DFT results

- amorphous In-Ga-Zn oxide (In:Ga:Zn = 10:1:1), In atom (bonded to 6 O; 3.75 Å from the defect) at interstitial H (charge -1; as a hydroxyl; nearest metals In at 2.4 Å, In at 2.7 Å, In at 2.8 Å, Ga at 2.9 Å and In at 3.4 Å): r²SCAN (remark: not checked against measurements; a learned potential made the glass; the structure isn't a minimum in HSE06; it may ionize in a larger cell; metals trap two of the electrons, and in HSE06 such forms are almost never as stable as charge +1; includes a lasting rearrangement of the glass; without the cell's charged background, about 0.2 eV higher per unit of positive charge; with the core hole its sign may differ) initial-state In 1s binding-energy shift (relative to its element's mean in the defect-free film) -0.36 eV, initial-state In 1s binding-energy shift (relative to the same atom without the defect) -0.03 eV
- a-In-Zn-O (cation ratio In:Zn = 2:1), In atom (bonded to 5 O; 3.96 Å from the defect) at an O vacancy holding two H (charge +2; as one H on metal and a hydroxyl; the missing O was bonded to 4 In; nearest metals In at 1.9 Å, In at 2.4 Å, In at 2.5 Å, In at 2.9 Å and Zn at 3.5 Å): r²SCAN (remark: not checked against measurements; a learned potential made the glass; without the cell's charged background, about 0.2 eV higher per unit of positive charge; with the core hole its sign may differ) initial-state In 1s binding-energy shift (relative to its element's mean in the defect-free film) 0.00 eV, initial-state In 1s binding-energy shift (relative to the same atom without the defect) 0.04 eV